Th3Pt3Sb4 (I-43d) was studied in r2SCAN+rVV10, where its shear modulus equals 63 GPa and its Young's modulus equals 162 GPa. Experimentally, CuMnO2 (C2/m) has a density of 5380 kg/m³ (crednerite). crednerite (CuMnO2) was studied in r2SCAN+rVV10, where its density equals 5.53 g/cm³, its energy above competing phases equals 7 meV/atom and its cohesive energy equals 4.87 eV/atom.